Computed values

tetragonal Pd8Te(100) (I4/mmm), 8.3 Å film; HISS; calculated VBM–CBM gap 0.00 eV
orthorhombic BaBi2O6(010) (Fddd), 4.0 Å film; HSE; specific surface energy 0.65 J/m2
hexagonal Ca3AsP2 (P-62m), Ga replacing As (Ga_As), 1 in 6; B3PW91; calculated maximum bandgap in the neighbourhood of the Fermi energy 0.934 eV; calculated E_LUMO − E_HOMO 0.934 eV; total spin moment m_s of the cell 2 μB; highest spin moment of any atom 0.330 μB
trigonal Ba3ScTi2O9 (P-3m1); r²SCAN (remark: doubtful); magnetization M 0.07 μ_B/atom
tetragonal HoRu2Ge2 (I4/mmm); HSE; magnetization M 0.82 μ_B/atom
O3-nickel dioxide, ultrathin sheet, 3 layers; HSE06+D3; mean nearest-neighbour distance 1.846 Å; vertical distance between the top and bottom atoms 11.08 Å; average interlayer spacing 4.605 Å
monoclinic Ti2Ni3Si4 (P21/c), Zr replacing Ti (Zr_Ti), 1 in 8; HSE; substitution energy -0.39 eV
tetragonal CoIn6 (P4/mmm); HSEsol; density of states within about 0.4 eV of the Fermi energy 0.501 states/eV per atom